{"compound": "tetragonal GaIn2AsSb2", "space_group": "P-4m2", "method": "PET-MAD-S 1.6 (machine-learned potential)", "atomic volume [Å^3/atom]": 30.7}